{"formula": "ZnScZr2N2", "sg": "P6_3/mmc", "case": "(10-10) surface plane", "xc": "DFT (r2SCAN)", "vacuum work function [eV]": 3.28}
{"formula": "ZrNb2N4", "sg": "P6_3/mmc", "case": "(0001) surface plane", "xc": "DFT (r2SCAN)", "vacuum work function [eV]": 6.47}
{"formula": "Ru2AlSi2", "sg": "P4/mmm", "case": "(001) surface plane", "xc": "DFT (r2SCAN)", "vacuum work function [eV]": 4.49}
{"formula": "Ti4TaN5", "sg": "I4/m", "case": "(310) surface plane", "xc": "DFT (r2SCAN)", "vacuum work function [eV]": 2.78}
{"formula": "Li5Si2", "sg": "R-3m", "case": "(10-11) surface plane", "xc": "r2SCAN+rVV10", "vacuum work function [eV]": 2.52}
{"formula": "WAl3", "sg": "C2/m", "case": "(312) surface plane", "xc": "DFT (r2SCAN)", "vacuum work function [eV]": 4.45}
{"formula": "Ag2GaO4", "sg": "I41/amd", "case": "(101) surface", "xc": "DFT (r2SCAN)", "vacuum work function [eV]": 5.81}
{"formula": "YGe3", "sg": "Cmcm", "case": "(150) surface", "xc": "DFT (LDA)", "vacuum work function [eV]": 4.03}
{"formula": "ScNi4Ge2", "sg": "P4_2/mnm", "case": "(111) surface plane, no spin", "xc": "DFT (r2SCAN)", "vacuum work function [eV]": 4.16}
{"formula": "NiBe3", "sg": "Fm-3m", "case": "(111) surface plane, no spin", "xc": "DFT (r2SCAN)", "vacuum work function [eV]": 4.59}
{"formula": "Ru2PtGa3", "sg": "Cmmm", "case": "(151) surface plane", "xc": "DFT (r2SCAN)", "vacuum work function [eV]": 4.75}
{"formula": "Ca4MgSn3", "sg": "I4/mcm", "case": "(321) surface plane", "xc": "DFT (r2SCAN)", "vacuum work function [eV]": 3.30}
{"formula": "NbCuAg", "sg": "P4/nmm", "case": "(001) surface", "xc": "DFT (r2SCAN)", "vacuum work function [eV]": 4.03}
{"formula": "AlTa3N4", "sg": "P6_3/mmc", "case": "(10-10) surface plane", "xc": "DFT (r2SCAN)", "vacuum work function [eV]": 4.26}
{"formula": "RhPt5", "sg": "P-3m1", "case": "(10-14) surface", "xc": "DFT (r2SCAN)", "vacuum work function [eV]": 5.63}
{"formula": "TiAl2", "sg": "C2/m", "case": "(40-1) surface plane", "xc": "DFT-PBEsol", "vacuum work function [eV]": 4.41}